Task: estimate the r2SCAN result for fluorite-type strontium bromide.
Answer: nearest-neighbor distance averaged over all atoms 3.209 Å, a-axis length 7.410 Å and Sr-site bond length averaged over the 8 nearest neighbours 3.209 Å

Q: What does r2SCAN give for Ru2CuAl in I4/mmm, no. 139 (at the lattice parameters of Pt2CuAl)?
A: The nearest-neighbor distance averaged over all atoms is 2.638 Å and the Ru-site bond length averaged over the 12 nearest neighbours is 2.701 Å.

Q: What does r2SCAN give for BaZn2AgGe in I4mm, no. 107 (at the lattice parameters of BaMg2AgGe)?
A: The nearest-neighbor distance averaged over all atoms is 2.877 Å and the Zn-site bond length averaged over the 4 nearest neighbours is 2.708 Å.

Q: What does r2SCAN give for CaLaGa4 in Imm2, no. 44?
A: The nearest-neighbor distance averaged over all atoms is 2.803 Å, the a-axis length is 4.379 Å, the length of lattice vector b is 7.231 Å, the lattice constant c is 8.382 Å and the mean distance between the Ga site and its first-shell neighbors is 2.907 Å.